{"formula": "AcHO2", "sg": "P21/m", "xc": "r2SCAN", "remark": "doubtful", "directionally averaged hole effective mass (harmonic mean) [m₀]": 3.809}
{"formula": "A15 IrNb3", "case": "Al_Ir center, 1 out of 8", "xc": "r²SCAN-L", "remark": "doubtful: it includes the strain energy of another functional's geometry", "ΔE_sub [eV]": 0.8}
{"formula": "(0 0 1) AlGaIrCa surface", "sg": "C2/m", "case": "14.2 Å thick layer", "xc": "vdW-DF-cx", "work function φ [eV]": 3.8}
{"formula": "lutetium oxyselenide (Lu2O2Se)", "sg": "P-3m1", "case": "(11-20) surface, 3.7 Å thick layer", "xc": "r2SCAN", "ionization potential [eV]": 5.2}
{"formula": "Zn6Ag5La3", "sg": "C2/m", "case": "neutral Ag_La center (17-fold site), 28-atom simulation cell, with respect to the elemental phases", "xc": "PET-OMAD-S (machine-learned potential)", "formation energy [eV]": 1.9}
{"formula": "Ba2CdPoO6", "sg": "Fm-3m", "xc": "AM05", "calculated maximum gap around the Fermi energy [eV]": 1.534, "calculated energy gap between occupied and unoccupied states [eV]": 0.000}
{"formula": "ordered AcLa2O4I0.5Br0.5", "sg": "I4/mmm", "xc": "SevenNet-l3i5 (machine-learned potential)", "formation energy per atom [eV per atom]": -3.3}
{"formula": "(1 1 0) CuY2Ca surface", "sg": "P4/mmm", "case": "9.9 Å thick layer", "xc": "r2SCAN", "mean density of states in a window of roughly ±0.2 eV centred on E_F [states/eV per atom]": 0.926}
{"formula": "ordered CaY2Hf0.5Ti0.5P4", "sg": "C2/m", "xc": "HSE06", "calculated bandgap energy [eV]": 0.0}
{"formula": "calcium zirconium trioxide (CaZrO3)", "sg": "Cmcm", "case": "(0 1 0) surface, 20.7 Å thick layer", "xc": "r²SCAN+D3(BJ)", "electron affinity [eV]": 1.0}
{"formula": "PtNi2Zr5", "sg": "P-4m2", "xc": "vdW-DF3-opt1", "remark": "doubtful: it includes the strain energy of another functional's geometry", "alloy formation enthalpy from the P-4m2 parent compounds Zr5Pt3 and Zr5Ni3 [meV atom⁻¹]": -0.737}
{"formula": "(10-10) layered MoLiO2 surface", "sg": "R-3m", "case": "6.4 Å thick layer", "xc": "HSE06", "calculated bandgap energy [eV]": 0.0}